Crystal  Space group  System  Theory  Remark  Formation energy [eV per atom]
KAgHfS3  Cmcm, #63  -  PBEsol  -  -1.2
CoPtNi2SiGe  Imm2, #44  -  PBEsol  -  -0.4
W2B3  Imm2, #44  -  PET-MAD-S 1.6 (machine-learned potential)  -  -0.3
CuSn2  Fm-3m  -  PBEsol  -  0.0
MgCd3S3Se  Pmmm  -  HSE06  -  -0.8
Ca4IrZn  C2/c, #15  -  PBEsol  -  -0.2
KRbU2O6  Fm-3m, #225  -  SevenNet-l3i5 (machine-learned potential)  -  -2.9
ordered ZrTe0.25Se0.75  Pmm2, #25  -  HSE06  -  -1.3
Ga4BiSb3S8  R-3m  -  PBEsol  -  -0.3
MgHgZn2Se4  I-4, #82  -  r2SCAN  -  -0.8
Ga3Al2As3PSb  C2  -  PBEsol  -  -0.3
HfPdCuSi2  I-4m2, #119  -  HSE06  doubtful: it includes the strain energy of another functional's geometry  -0.7
Ta2Ti3WRu6  Immm, #71  -  optB88-vdW  doubtful: it includes the strain energy of another functional's geometry  -0.5
Zr8Cu  I4/mmm, #139  -  LDA  doubtful: it includes the strain energy of another functional's geometry  0.1
ordered Tl2S0.5Se0.5  C2/m, #12  -  PBEsol  -  -0.3
Hf3Zn3N  Fd-3m, #227  -  OFR2  doubtful: it includes the strain energy of another functional's geometry  -0.8
SrPd5Bi2  Immm, #71  -  MACE-MPA-0 (machine-learned potential)  -  -0.4
YPd7Si2  I4/mmm, #139  -  r2SCAN  -  -0.8
Zr3Ti5Cd4Au4  Pm, #6  -  PBEsol  -  -0.3
VGaO3  P63/mmc  -  r2SCAN  -  -2.3
Ca2ZrSnP3N  Pm, #6  -  r2SCAN  -  -1.0
ZrW2O8  P-3m1  sheet, 1 layer  HSE06+D3(BJ)  doubtful: it includes the strain energy of another functional's geometry  -2.3
HfTi2SiC4  P3m1, #156  -  r2SCAN  -  -0.3
Cu3Ag2Cd  Cmmm, #65  -  MACE-MPA-0 (machine-learned potential)  doubtful: it relaxed to a cell whose proportions differ from the given one's by over 8%  0.1
Cd6SO5  R3  -  HSE06  -  -1.0
NbMoS2Se2  Cm  sheet, 1 layer  HSE06+D3(BJ)  doubtful: it includes the strain energy of another functional's geometry  -0.8
PdAu2  R-3m  -  PBEsol  -  0.0
K2PuCl6  C2/m  -  r2SCAN  doubtful: the run may have ended in a false, metastable or unconverged electronic or spin state  -2.2
YPdAuZn5  C2/m, #12  -  PET-MAD-S 1.6 (machine-learned potential)  -  -0.4
ScCo4Sn2Ge4  I-42m  -  r2SCAN+rVV10  -  -0.2
MgScTi4Ni6  I4/mmm, #139  -  r2SCAN  -  -0.4
ordered MoSe0.75Te1.25  Pm, #6  -  rev-vdW-DF2  -  -0.4